* HBr adsorbed on bare cubic TaN(100), distorted, coverage 0.65 per nm², reacted: split into Br (on Ta) and H (on Ta), 1 Br-H bond opened: r²SCAN+rVV10 (remark: the thin slab distorts; the surface is metastable, as it has a lower form) closest bonding distance of adsorbate Br to surface Ta 2.56 Å, closest bonding distance of adsorbate H to surface Ta 1.78 Å